At the r2SCAN+rVV10 level, the (1 0 0) surface plane of CuIn₂AsTe₂ (I4̄m2) (outermost layer CuIn₂AsTe₂, subsurface CuIn₂AsTe₂) shows a surface energy σ of 0.59 J/m^2.
According to r2SCAN+rVV10, the (1 1 1̄) surface plane of Ba₃Al₂S₆ (C2/c) (outermost layer BaS, subsurface S) has a surface energy σ of 0.50 J/m^2.
At the r2SCAN+rVV10 level, the (0 2 1) surface plane of NbSe₅ (Cmcm) (outermost layer a half layer of Se, subsurface a half layer of Se and Se) shows a surface energy σ of 0.21 J/m^2.
At the DFT-r2SCAN level, the (001) surface of Ba3Lu2O6 (I4/mmm) (ending in O over Ba) shows a surface energy σ of 0.70 J/m^2.
According to DFT-r2SCAN, the (103) surface of ScZr2Ru3 (P4/mmm) (ending in ScZr2Ru3 over ScZr2Ru3) has a surface energy σ of 2.34 J/m^2.
According to r2SCAN+rVV10, the (101̄7) surface plane of SiAsTe₃ (R3̄) (outermost layer Te, subsurface Te (out of SiTe), Si (out of SiTe), As, Te and Te) has a surface energy σ of 0.29 J/m^2.
At the DFT-r2SCAN level, the (0 1 0) surface plane of BaSn (Cmcm) (outermost layer Ba, subsurface Sn) shows a surface energy σ of 0.30 J/m^2.
According to DFT-r2SCAN, the (1 0 2) surface plane of ZnBe₃O₄ (I4̄2m) (outermost layer O, subsurface ZnBe₃O₂) has a surface energy σ of 1.27 J/m^2.
According to DFT-r2SCAN, the (111) surface of Zr6In2N (Fm-3m) (ending in Zr3In over N) has a surface energy σ of 1.54 J/m^2.
At the DFT-r2SCAN level, the (100) surface of PdAl (P213) (ending in PdAl over PdAl) shows a surface energy σ of 1.52 J/m^2.
At the DFT-r2SCAN level, the (1 0 0) surface plane of orthorhombic calcium hafnate (Pnma) (outermost layer 2 O, subsurface CaO) shows a surface energy σ of 1.51 J/m^2.
At the DFT-r2SCAN level, the (1 0 0) surface plane of magnesium tin nitride (Pna2₁) (outermost layer MgSnN₂, subsurface MgSnN₂) shows a surface energy σ of 1.79 J/m^2.
According to DFT-r2SCAN, the (1 1 0) surface plane of Zr₃Ge (P4₂/n) (outermost layer 2 Zr, subsurface ZrGe) has a surface energy σ of 1.71 J/m^2.
At the DFT-r2SCAN level, the (101̄1) surface plane of Hf₂VFe₃ (R3̄m) (outermost layer a half layer of Fe, subsurface Hf) shows a surface energy σ of 2.79 J/m^2.
According to r2SCAN+rVV10, the (001) surface of La5Si2Bi2 (Cmce) (ending in 2 La over Si) has a surface energy σ of 0.88 J/m^2.
According to r2SCAN+rVV10, the (0 0 1) surface plane of C₆H₇BrN₂O₃Pb (P2₁/c) (outermost layer H, subsurface 2 H (out of H₂N), N (out of H₂N), C and C) has a surface energy σ of 0.23 J/m^2.